DFT results

a mean-field microkinetic model on r2SCAN+rVV10//rev-vdW-DF2 (worse than guessing on published processes) run on thermal Rh ALD (Rh(C2H4)2(acac) + O2) on Rh(211), doses: 10 Pa for 2 s then 100 Pa for 10 s, with 5 s purges, acac: acetylacetonate (remark: this model missed its lab check; every site acts as a step edge in the model; the model has no sink for the precursor's carbon, so any that stays limits growth; saturation is unsure, as dense layers rebuild the surface; the slab's lower magnetic state isn't used; self-limited growth) finished: net growth per cycle (GPC) of Rh at 200 °C = 2.4 atoms/nm², net growth per cycle (GPC) of Rh at 300 °C = 3.4 atoms/nm², net growth per cycle (GPC) of Rh at 400 °C = 3.3 atoms/nm²